Simulation summary

1. Li4Sr3Si2N6 in C2/m: AFQMC on cohesion (against r2SCAN) auxiliary-field quantum Monte Carlo correction to the cohesive energy 0.02 eV/atom